Simulation summary

Crystal & Symmetry & System & expt. & Functional & Remark & Result \\
\hline
alpha-MnMoO4 & C2/m & gap: own, wavelength: 589, thickness: 30 & refractive index 2.11 (mean index, strongly birefringent) & r²SCAN+U & - & calculated height of the onset of absorption above the band gap 0.13 eV; calculated Kane energy of the transition across the least direct gap 0.00 eV; refractive index at 589 nm 2.29; birefringence at 589 nm 0.091 \\
stibioclaudetite (SbAsO3) & P21/c & - & - & an independent-particle absorption spectrum (r²SCAN, shifted to HSE06's gap) & - & calculated height of the onset of absorption above the band gap 0.12 eV; birefringence at 589 nm 0.088; refractive index at 589 nm 2.14 \\
Ga8GeO14 & Pmc21 & - & - & an independent-particle absorption spectrum (r²SCAN, shifted to HSE06's gap) & - & calculated height of the onset of absorption above the band gap 0.49 eV; birefringence at 589 nm 0.022; refractive index at 589 nm 1.78 \\
Tm2Te4O11 & C2/c & gap: own, wavelength: 589, thickness: 500 & - & DFT (r2SCAN) & 4f levels left out & calculated height of the onset of absorption above the band gap 0.10 eV; calculated Kane energy of the transition across the least direct gap 0.29 eV; refractive index at 589 nm 2.15; birefringence at 589 nm 0.263 \\
lanthanum yttrium oxide La3YO6 & R-3 & - & - & an independent-particle absorption spectrum (r²SCAN, shifted to HSE06's gap) & - & calculated height of the onset of absorption above the band gap 0.34 eV; birefringence at 589 nm 0.009; refractive index at 589 nm 1.96 \\
ordered Sc0.25Al0.75N & Pmn21 & - & - & an independent-particle absorption spectrum (r²SCAN, shifted to HSE06's gap) & - & calculated height of the onset of absorption above the band gap 0.27 eV; birefringence at 589 nm 0.018; refractive index at 589 nm 2.17 \\
strontium titanium oxide Sr2Ti6O13 & C2/m & - & - & r²SCAN+U & - & calculated height of the onset of absorption above the band gap 0.06 eV; birefringence at 589 nm 0.442; refractive index at 589 nm 2.01 \\
Ag2SeSnTe2 & Cmc21 & gap: G0W0, wavelength: 248, thickness: 500 & - & an independent-particle absorption spectrum (r²SCAN, shifted to G0W0's gap) & - & calculated height of the onset of absorption above the band gap 0.10 eV; refractive index at 248 nm 2.39; birefringence at 248 nm 0.524 \\
Al2SiTe & C2/m & - & - & an independent-particle absorption spectrum (r²SCAN+rVV10, shifted to HSE06's gap) & - & calculated height of the onset of absorption above the band gap 1.28 eV; birefringence at 589 nm 0.269; refractive index at 589 nm 3.80 \\
Al2BeN4Si & I-42m & - & - & an independent-particle absorption spectrum (r²SCAN+rVV10, shifted to HSE06's gap) & - & calculated height of the onset of absorption above the band gap 1.37 eV; birefringence at 589 nm 0.003; refractive index at 589 nm 2.05 \\
Föppl-structure Li2O2 & - & gap: HSE06, wavelength: 589, thickness: 500 & - & an independent-particle absorption spectrum (r²SCAN, shifted to HSE06's gap) & - & calculated height of the onset of absorption above the band gap 0.02 eV; refractive index at 589 nm 1.66; birefringence at 589 nm 0.338 \\
ilmenite-type MgO3Sn & - & gap: HSE06, wavelength: 589, thickness: 500 & - & an independent-particle absorption spectrum (r²SCAN, shifted to HSE06's gap) & - & calculated height of the onset of absorption above the band gap 0.22 eV; refractive index at 589 nm 1.87; birefringence at 589 nm 0.042 \\
AgPPtS2 & Cmc21 & - & - & an independent-particle absorption spectrum (r²SCAN, shifted to HSE06's gap) & - & calculated height of the onset of absorption above the band gap 0.45 eV; birefringence at 589 nm 0.727; refractive index at 589 nm 3.94 \\